We ran r2SCAN on the (100) surface plane of Y3Co [Pnma] (3.4 Å film) and found that its surface energy per unit area is 1.18 J/m^2.
We ran EAM (force field) on the (10-11) surface plane of D019 trititanium aluminide (16.8 Å film) and found that its surface energy per unit area is 1.55 J/m^2.
We ran PET-OMat-S (machine-learned potential) on the (010) surface plane of Ta2Mo2C3 [C2/m] (7.7 Å film) and found that its surface energy per unit area is 2.83 J/m^2.
When the (0001) surface of V4Mo3 [R-3m] (18.6 Å film) is calculated with LDA (remark: doubtful: it includes the strain energy of another functional's geometry), the surface energy per unit area is 3.45 J/m^2.
When the (100) surface plane of CaAg2GaS4 [I-42m] (10.2 Å film) is calculated with LDA (remark: doubtful: it includes the strain energy of another functional's geometry), the surface energy per unit area is 0.57 J/m^2.
When the (001) surface of YScN2 [I41/amd] (9.3 Å film) is calculated with rev-vdW-DF2 (remark: doubtful: it includes the strain energy of another functional's geometry), the surface energy per unit area is 1.29 J/m^2.
We ran r2SCAN+D3(BJ)-ATM on the (100) surface plane of K2PtAs2 [Cmcm] (12.6 Å film) and found that its surface energy per unit area is 0.43 J/m^2.
When the (100) surface of Pd7Au5 [C2/m] (19.2 Å film) is calculated with r2SCAN, the surface energy per unit area is 1.36 J/m^2.
We ran HSE06 on the (100) surface of Sr4BiTe2Br [I4/mmm] (6.6 Å film) and found that its surface energy per unit area is 0.29 J/m^2.
We ran PBEsol on the (100) surface of Mn2GaGe [I4mm] (8.1 Å film) (remark: doubtful) and found that its surface energy per unit area is 2.04 J/m^2.
When the (100) surface plane of LaIr2GaGe [P4/nmm] (10.5 Å film) is calculated with r2SCAN+D3(BJ) (remark: doubtful: it includes the strain energy of another functional's geometry), the surface energy per unit area is 1.74 J/m^2.
When the (11-20) surface plane of MgCuP [P6_3mc] (7.9 Å film) is calculated with r2SCAN, the surface energy per unit area is 0.92 J/m^2.
We ran PET-OMat-S+D3(BJ) (machine-learned potential) on the (11-20) surface plane of KYO2 [P6_3/mmc] (3.4 Å film) and found that its surface energy per unit area is 1.03 J/m^2.
We ran HSE06 on the (110) surface plane of Zr5Fe4Co [P4/mmm] (4.4 Å film) (remark: doubtful: it includes the strain energy of another functional's geometry) and found that its surface energy per unit area is 1.66 J/m^2.
When the (010) surface plane of Ti3MoCo2Si3 [Amm2] (21.5 Å film) is calculated with HSE06 (remark: doubtful: it includes the strain energy of another functional's geometry), the surface energy per unit area is 2.82 J/m^2.
When the (11-20) surface plane of Zr4ZnGaC2 [P-6m2] (8.2 Å film) is calculated with HSE06 (remark: doubtful: it includes the strain energy of another functional's geometry), the surface energy per unit area is 1.96 J/m^2.
We ran PBEsol on the (100) surface of SrAu2P [I-4m2] (8.7 Å film) and found that its surface energy per unit area is 0.85 J/m^2.
When the (100) surface plane of BaCaZnBi2 [Cmc2_1] (7.1 Å film) is calculated with PBEsol, the surface energy per unit area is 0.67 J/m^2.
We ran MACE-MPA-0 (machine-learned potential) on the (100) surface of BiInO3 [Pna21] (6.0 Å film) and found that its surface energy per unit area is 0.66 J/m^2.
We ran r2SCAN on the (110) surface plane of IrIn2 [Fm-3m] (11.2 Å film) and found that its surface energy per unit area is 1.10 J/m^2.
When the (001) surface of Pd4Au [Immm] (20.8 Å film) is calculated with EAM (force field), the surface energy per unit area is 1.75 J/m^2.
When the (11-20) surface plane of Si5C3 [P3m1] (4.8 Å film) is calculated with HSE06 (remark: doubtful: it includes the strain energy of another functional's geometry), the surface energy per unit area is 1.62 J/m^2.
We ran MACE-MPA-0 (machine-learned potential) on the (11-20) surface plane of BaNi2Ge [R-3m] (4.1 Å film) and found that its surface energy per unit area is 0.89 J/m^2.
We ran PET-OMat-S (machine-learned potential) on the (100) surface of SrIrCoB2 [I-4m2] (5.6 Å film) and found that its surface energy per unit area is 1.83 J/m^2.